DFT results

* α-quartz SiO2 [P3221], S on O's site, charge +1, spin 1/2, about C1 symmetry, nucleus: S with 2 Si at 2.17 to 2.18 Å, part of the defect and with the most spin: r2SCAN on HSE06 geometries (remark: the isotropic part lacks core polarization) isotropic ³³S hyperfine constant 56.2 MHz, uniaxial hyperfine constant (A∥ − a)/2 of sulfur-33 78.3 MHz
* diamond cubic Si [Fd-3m], Al on Si's site next to S on Si's site, charge 0, spin 1/2, about Cs symmetry, nucleus: S with 2 Si at 2.30 Å and 1 Al at 2.43 Å, part of the defect, 2.76 Å from the atom with the most spin: PBEsol on HSE06 geometries (remark: the isotropic part lacks core polarization) isotropic ³³S hyperfine constant 150 MHz, uniaxial hyperfine constant (A∥ − a)/2 of sulfur-33 1.57 MHz
* InGaZnO4 [P2/m], S on O's site, Ga and Zn ordered in rows, charge +1, spin 1/2, on the O site with 2 Ga and 2 Zn at a mean 2.03 Å, about Cs symmetry, nucleus: S with 2 Ga at 2.25 Å and 2 Zn at 2.27 to 2.46 Å, part of the defect and with the most spin: r2SCAN on HSE06 geometries (remark: this charge is never the stable one; the isotropic part lacks core polarization) isotropic ³³S hyperfine constant 52.6 MHz, uniaxial hyperfine constant (A∥ − a)/2 of sulfur-33 52.4 MHz
* beta-silicon nitride, S replacing N (S_{N}), charge -2, spin 1/2, on the N site with 3 Si at a mean 1.74 Å, about C1 symmetry, nucleus: S with 2 Si at 2.21 to 2.22 Å, part of the defect, 2.21 Å from the atom with the most spin: r2SCAN on HSE06 geometries (remark: this charge is never the stable one; the isotropic part lacks core polarization) isotropic ³³S hyperfine constant 8.85 MHz, uniaxial hyperfine constant (A∥ − a)/2 of sulfur-33 13.5 MHz
* monoclinic HfO2 [P21/c], S on O's site, charge +1, spin 1/2, on the O site with 3 Hf at a mean 2.08 Å, about C1 symmetry, nucleus: S with 2 O at 2.35 to 2.58 Å and 4 Hf at 2.43 to 2.89 Å, part of the defect and with the most spin: DD-PBE0 on HSE06 geometries (remark: this charge is never the stable one; the isotropic part lacks core polarization) isotropic ³³S hyperfine constant 24.4 MHz, uniaxial hyperfine constant (A∥ − a)/2 of sulfur-33 58.7 MHz